First-principles data

Q: What does HSE06 ΔSCF on r²SCAN+rVV10 geometries give for an O atom (in CO2; bonded to C, and to Si of the surface) of reacted CO2 (turned into C2H3O2 (with CH3 from the slab, on Si)) on α-cristobalite SiO2(101) with 4.9 Si-CH3 per nm² (coverage 0.61 per nm²) (remark: not checked against measurements; other products may be lower)?
A: The O 1s CLS vs. C-bonded O in gas-phase CO2 is -3.48 eV.

Task: estimate the DFT (PBEsol) result for Na in an interstitial position in cuprite (Cu2O) (in the lowest form on its migration path) (remark: not checked against measurements).
Answer: P_min (q = +1, EF at VBM), lowest principal value of the elastic dipole tensor Pij (P > 0 for expansion) -2.9 eV, intermediate principal double-force moment of the defect (elastic dipole, positive = expansive), charge +1, Fermi level at the top of the valence band -2.5 eV and P1 in the +1 charge state for EF = Ev (elastic dipole principal values ordered P1 ≥ P2 ≥ P3, positive for dilatation of the crystal) 2.7 eV